DFT results

compound	symmetry	system	method	remark	result
PrAuSn	P63/mmc	(10-10) surface, ending in half a plane of Pr over AuSn	r²SCAN	-	work function 2.32 eV
rock-salt HfN	-	(100) slab, HfN termination above HfN	r²SCAN	-	outer atoms move out from slab middle (Hf) -0.11 Å; outer atoms move out from slab middle (N) 0.07 Å
CdIn4As4Se	R3m	cadmium antisite on the indium site (Cd_{In}), 3a site (0, 0, 0.6), most favorable growth conditions for the defect	r²SCAN+rVV10 with HSE06 band edges	-	formation energy with Fermi level at valence band top (charge 0) 0.43 eV; formation energy with Fermi level at valence band top (charge -1) 0.47 eV
CuP2Se	Pbca	F on Se's site, in the growth that favours it most	r²SCAN+rVV10 with HSE06 band edges	-	formation energy with Fermi level at valence band top (charge +1) 1.43 eV; formation energy with Fermi level at valence band top (charge -1) 2.35 eV
La3Zn3Ge2SbO14	P321	(01-11) slab, La termination above 2 O, from the bulk band edges	r²SCAN	-	ionization energy 5.15 eV
LaYO3	Ibca	La migration by the vacancy mechanism, charge: 3, path: the easiest that leads in all three directions	r²SCAN on a learned potential's paths	-	migration barrier in all three directions by its own sites alone 3.96 eV
ZnBeTe2	Pmn2_1	lithium replacing zinc (Li_{Zn})	r²SCAN+rVV10 with HSE06 band edges	-	transition level above valence band (0/-1) 0.06 eV; transition level below conduction band (0/-1) 2.51 eV
ZnInVF6	C2	(001) slab, half a plane of In termination above 3 F, from the bulk band edges	r²SCAN+U	-	electron affinity 4.12 eV
HfO2	Pca21	Mg on Hf's site next to Ti on Hf's site	r²SCAN	-	metastable transition level above valence band (-1/-2) 0.41 eV
Ba2LaNbO6	C2/m	-	r²SCAN	-	formation energy -3.30 eV/atom
Co1−xPtx (x = 0.508)	Fm-3m	random substitutional alloy	r²SCAN	-	formation energy -0.08 eV/atom
AlTa3N4	Pm-3m	(111) slab, half a plane of N termination above AlTa3	r²SCAN	-	work function 4.34 eV
BaPdAs	P-6m2	(10-10) slab, Pd termination above As	r²SCAN+rVV10	-	work function 4.67 eV
beta-Si3N4	P6_3/m	magnesium–hydrogen defect pair (Mg_{Si}–H_{i})	PBE0	-	transition level above valence band (0/-1) 1.08 eV; transition level above valence band (-1/-3) 5.06 eV
Ba3Bi2(PO4)4	C2/c	chlorine replacing oxygen (Cl_{O}), Wyck. 8f, x/a = 0.07, y/b = 0.09, z/c = 0.05	r²SCAN with HSE06 band edges	-	unpaired electrons (charge +1) 0.00; unpaired electrons (charge 0) 1; unpaired electrons (charge -1) 0.00
BaPt2P3	P2_1/c	barium vacancy defect (Vac_{Ba}), growth conditions most conducive to defect formation	r²SCAN with HSE06 band edges	further charges may be stable	formation energy with Fermi level at valence band top (charge +2) 0.91 eV; formation energy with Fermi level at valence band top (charge 0) 1.58 eV; formation energy with Fermi level at valence band top (charge -2) 2.65 eV